Calculated properties

According to DFT-r2SCAN, MgAu<sub>3</sub>Zn<sub>2</sub> intermetallic (No. 123) has a reflectivity at 450 nm of 83 %, a reflectivity at 550 nm of 76 %, a reflectivity at 633 nm of 72 % and a reflectivity at 650 nm of 71 %. According to DFT-r2SCAN, SrCaLa2Ir (P4/mmm) has a d<sub>NN</sub>(La–Ir) of 2.82 Å, a d<sub>NN</sub>(Ca–Ir) of 2.98 Å and a d<sub>NN</sub>(Sr–Ca) of 3.99 Å. At the DFT-r2SCAN level, YFe6Ge6 (Cmcm) shows a B<sub>0</sub> of 129 GPa. At the r2SCAN+rVV10 level, the sodium silver cadmium bromide Na<sub>3</sub>Ag<sub>3</sub>CdBr<sub>8</sub> (No. 166) shows a cadmium electric field gradient (V<sub>zz</sub>) of 0.42 ×10²¹ V/m² and an EFG asymmetry parameter η at the Cd site of 0.00. According to DFT-r2SCAN, SrLaCuGaO<sub>5</sub> (No. 9) has a d<sub>NN</sub>(Ga–O) of 1.81 Å, a d<sub>NN</sub>(Cu–O) of 1.93 Å, a d<sub>NN</sub>(La–O) of 2.46 Å and a d<sub>NN</sub>(Sr–O) of 2.53 Å. At the r2SCAN+rVV10 level, the lithium thallium zinc chloride LiTl<sub>2</sub>ZnCl<sub>5</sub> (No. 36) shows a Tl 6s orbital occupancy per atom of 1.9, a barycentre of the filled part of the Tl 6s band referenced to the valence band edge E<sub>v</sub> of -3.28 eV, a Tl 6p orbital occupancy per atom of 0.8, a Zn 3d orbital occupancy per atom of 10, a barycentre of the filled part of the Zn 3d band referenced to the valence band edge E<sub>v</sub> of -6.41 eV and a Cl 3p orbital occupancy per atom of 5.6. At the r2SCAN+rVV10 level, Ba<sub>2</sub>NBr (No. 166) shows a K/G of 2.24, a longitudinal wave velocity of 3.66 km s⁻¹, a shear sound velocity of 1.94 km s⁻¹, an average sound speed v<sub>avg</sub> of 2.17 km s⁻¹, a Debye temperature θ<sub>D</sub> of 210 K and a κ<sub>min</sub> of 0.45 W/m·K. According to DFT-r2SCAN, the copper palladium selenide CuPdSe (No. 12) has an elastic tensor component C<sub>11</sub> of 179 GPa, an elastic tensor component C<sub>12</sub> of 88.5 GPa, an elastic tensor component C<sub>13</sub> of 92.7 GPa, an elastic tensor component C<sub>22</sub> of 125 GPa, an elastic tensor component C<sub>23</sub> of 85.5 GPa and an elastic tensor component C<sub>33</sub> of 97.8 GPa. According to r2SCAN+U, the gold vanadium oxide AuV<sub>2</sub>O<sub>6</sub> (No. 2) has a formation energy per atom of -1.78 eV atom⁻¹. According to DFT-r2SCAN, the calcium platinum silicide CaPtSi<sub>2</sub> (No. 63) has a B<sub>0</sub> of 107 GPa. According to r2SCAN+rVV10, Fr<sub>2</sub>Li<sub>2</sub>P<sub>2</sub>S<sub>6</sub> (No. 12) has an avg. Bader charge (Fr) of 0.84 e, an avg. Bader charge (Li) of 0.88 e, an avg. Bader charge (P) of 1.30 e and an avg. Bader charge (S) of -1.01 e. According to DFT-r2SCAN, LaY<sub>2</sub>Ni<sub>3</sub>In<sub>3</sub> intermetallic (No. 38) has an avg. Bader charge (La) of 1.23 e, an avg. Bader charge (Y) of 1.60 e, an avg. Bader charge (Ni) of -1.07 e and an avg. Bader charge (In) of -0.40 e.